We ran transition-state theory on ωB97M-V//r2SCAN+rVV10 on the reaction O-[C3H9Si]* + GaMe3 → O-GaMe2* + [C3H9Si]Me (GaMe3 = trimethylgallium) at a full inhibitor layer of (dimethylamino)trimethylsilane (bound by SiMe3(NMe2) + H* → SiC3H9* + C2H7N; 2.5 per nm²), less one molecule per cell, on amorphous HfO$_{2}$ surface with an OH density of 6.7 nm⁻² (1.19 nm² supercell, gas pressure 10 Pa) (remark: not checked against measurements; one patch of a glass that a learned potential made; with estimated vibrations) and found that its log10 of the rate constant of the reaction from the adsorbed state in s⁻¹ (250 °C) is -10.5.
We ran transition-state theory on rev-vdW-DF2//r2SCAN+rVV10 on the reaction [C4H9S]* + Al(iBu)3 → iBu* + [C4H9S]Al(iBu)2 (Al(iBu)3 = triisobutylaluminium) at a full inhibitor layer of butanethiol (bound by BuSH → C4H9S* + ½ H2; 6.1 per nm²) on bare W(110) (1.48 nm² cell, gas at 10 Pa) (remark: not checked against measurements; an inhibitor lifts off the surface, over an unknown barrier; from a constrained structure, not a true saddle; the final products' energy is unknown; with estimated vibrations) and found that its log10 of the net rate per site in s⁻¹, ignoring competing reactions (150 °C) is -67.9, its log10 of the net rate per site in s⁻¹, ignoring competing reactions (250 °C) is -55.7 and its log10 of the net rate per site in s⁻¹, ignoring competing reactions (350 °C) is -47.3.
We ran ωB97M-V//r2SCAN+rVV10 on tricarbonyl(trimethylenemethane)ruthenium adsorbed on bare amorphous Al2O3 (1.11 nm² cell) (remark: not checked against measurements; one patch of a glass that a learned potential made; the adsorbed molecule has a nearly broken bond) and found that its molecular adsorption energy (negative if bound) is -1.36 eV.
When the reaction Mo(cht)(CO)3 → Mo(cht)(CO)2* + CO* (Mo(cht)(CO)3 = tricarbonyl(cycloheptatriene)molybdenum) on clean Co(0001) (0.84 nm² supercell, gas pressure 10 Pa) is calculated with transition-state theory on optB88-vdW//r2SCAN+rVV10 (remark: r2SCAN+rVV10 missed its lab check on sticking probabilities), the Arrhenius activation energy of the reaction from the adsorbed state (250 °C) is 0.20 eV, the log10 of the rate constant of the reaction from the adsorbed state in s⁻¹ (250 °C) is 11.1, the log10 of the reverse rate constant in s⁻¹ (250 °C) is 2.5 and the log10 of the reaction probability per collision (250 °C) is 0.0.
When the reaction Cl* + Hf(MeCp)2Me(OMe) → Me* + Hf(MeCp)2Cl(OMe) (Hf(MeCp)2Me(OMe) = methoxo(methyl)bis(methylcyclopentadienyl)hafnium) on low-cristobalite SiO$_{2}$(101) carrying 4.9 surface-bound Cl per nm² (1.63 nm² surface unit cell) is calculated with r2SCAN+rVV10, the length of the new C-Si bond in the product is 1.83 Å.
We ran r2SCAN+rVV10 on HfCl4 adsorbed on a full inhibitor layer of aniline (bound by aniline → C6H6N* + ½ H2; 3.3 per nm²) on clean Ru(10$\bar{1}$0) (0.92 nm² surface unit cell) (remark: not checked against measurements; r2SCAN+rVV10's magnetism here may be an artefact) and found that its molecular adsorption energy (negative if bound) is -0.84 eV.
When bis(acetylacetonato)dicarbonylruthenium adsorbed on TiN (100), bare (1.78 nm² surface unit cell) is calculated with transition-state theory on rev-vdW-DF2//r2SCAN+rVV10 (remark: not checked against measurements; the adsorbed molecule has a nearly broken bond), the Arrhenius activation energy of molecular desorption (250 °C) is 2.97 eV, the log10 of the rate constant of molecular desorption in s⁻¹ (150 °C) is -15.5, the log10 of the rate constant of molecular desorption in s⁻¹ (250 °C) is -8.8, the log10 of the rate constant of molecular desorption in s⁻¹ (350 °C) is -4.2 and the log10 of the rate constant of molecular desorption in s⁻¹ (450 °C) is -0.9.
When the reaction NiCp2 → NiC10H10* (in which the surface's Si-Si bond parts; NiCp2 = bis(cyclopentadienyl)nickel) on silicon (100) surface, 2×1 dimer reconstruction, with one hydrogen atom on each dimer atom (1.18 nm² supercell, gas pressure 10 Pa) is calculated with transition-state theory on r2SCAN+rVV10 (remark: this method missed its lab check on sticking probabilities; a spin crossing wasn't calculated; its electronic state is in doubt; with estimated vibrations), the log10 of the net rate per site in s⁻¹, ignoring competing reactions (150 °C) is -16.9, the log10 of the net rate per site in s⁻¹, ignoring competing reactions (250 °C) is -13.8, the log10 of the net rate per site in s⁻¹, ignoring competing reactions (350 °C) is -11.6 and the log10 of the net rate per site in s⁻¹, ignoring competing reactions (450 °C) is -10.0.
When hydridodimethylaluminium adsorbed on a full inhibitor layer of aniline (bound by aniline → C6H6N* + ½ H2; 5.4 per nm²), less one molecule per cell, on clean Cu(111) (1.48 nm² surface unit cell) is calculated with transition-state theory on optB88-vdW//r2SCAN+rVV10 (remark: not checked against measurements; with estimated vibrations), the Arrhenius activation energy of molecular desorption (250 °C) is 0.59 eV, the log10 of the rate constant of molecular desorption in s⁻¹ (150 °C) is 9.2, the log10 of the rate constant of molecular desorption in s⁻¹ (250 °C) is 10.6 and the log10 of the rate constant of molecular desorption in s⁻¹ (350 °C) is 11.5.
We ran rev-vdW-DF2//r2SCAN+rVV10 on the reaction Ru(dmbd)(CO)3 → Ru(dmbd)(CO)2* + CO (Ru(dmbd)(CO)3 = tricarbonyl(2,3-dimethylbutadiene)ruthenium) on amorphous Si$_{3}$N$_{4}$ slab terminated by F (4.3 per nm²) and NH (4.3 per nm²) (1.16 nm² surface unit cell) (remark: not checked against measurements; its edge-sharing tetrahedra may be unusually reactive; one patch of a glass that a learned potential made; the slab has a lower form) and found that its reaction energy (from the separated reactants to the separated products) is 0.83 eV.
When MoF6 adsorbed on a full inhibitor layer of ethanol (bound by EtOH → C2H5O* + ½ H2; 5.9 per nm²), less one molecule per cell, on clean Mo(110) (1.54 nm² supercell, gas pressure 10 Pa) is calculated with transition-state theory on r2SCAN+rVV10 (remark: not checked against measurements; the inhibitors move aside, over an unknown barrier; the reference layer relaxed to a lower form; with estimated vibrations), the log10 of the equilibrium fractional coverage by the intact molecule, ignoring reactions (400 °C) is 0.0.
When tetrakis(dimethylamido)hafnium adsorbed on a full inhibitor layer of pyridine (bound by pyridine → C5H4N* + H*; 2.0 per nm²) on amorphous MoO3 with 4.1 OH per nm² (a model of molybdenum's native oxide) (1.46 nm² cell, gas at 10 Pa) is calculated with transition-state theory on HSE06-D3(BJ)//r2SCAN+rVV10 (remark: not checked against measurements; its electronic state is in doubt; one patch of a glass that a learned potential made; with estimated vibrations), the log10 of the equilibrium fractional coverage by the intact molecule, ignoring reactions (250 °C) is -6.1.